crystal  symmetry  functional  computed band gap [eV]
HgP  R-3m  HSE06  0.32